Calculated properties

Calculations on the etch step (*O)SiF3 + HF(g) + H2O(g) → *OH + H2O(g) + SiF4(g) (HF breaking the last Si-O back bond, with H2O as the proton's relay) on α-cristobalite SiO2(101) with 4.9 single silanols per nm² (1.63 nm² cell) with HSE06-D3(BJ)//r2SCAN+rVV10 (remark: not checked against measurements) yield an E(slab with both reactants co-adsorbed) − E(slab) − ΣE(isolated molecules) of -1.30 eV, a ΔE (separated reactants → separated products) of 0.09 eV, a ΔE_rxn from isolated reactants to adsorbed products (before desorption) of -1.01 eV and a total desorption energy of the two gaseous products of 1.11 eV.